Simulation summary

[r2SCAN+rVV10] Ru(0001) (clean surface), trimethylaluminium adsorbed, slab cell with a surface area of 1.01 nm²: shortest Al–Ru distance between the molecule and the surface (Al in the molecule, Ru in the surface) = 2.47 Å, shortest C–Ru distance between the molecule and the surface (C in the molecule, Ru in the surface) = 2.33 Å, maximum Al-C bond elongation upon adsorption = 8 %, net charge of the adsorbed molecule by Bader charge analysis = 0.41 e